Computed values

Crystal  System  Functional  Remark  Transition level above valence band of 4H-SiC (+2/0) [eV]
O-vacancy defect near the SiO2–4H-SiC(1-100) interface  within a-SiO2, 4.4 Å beyond interface 1, first shell of 2 Si  TASK  one site in one model; the same calculation in HSE06 missed its lab check  0.17